Calculated properties

* Al2TaTi(110) surface (space group Pmmm, no. 47), 4.6 Å film: DFT-r2SCAN density of states within about 0.2 eV of the Fermi level 1.145 states/eV per atom